DFT results

Formula; System; Functional; one-dimensional root-mean-square displacement of barium at 298 K from r2SCAN [angstrom]
orthorhombic perovskite BaZrS3; element: Ba; r2SCAN, harmonic; 0.101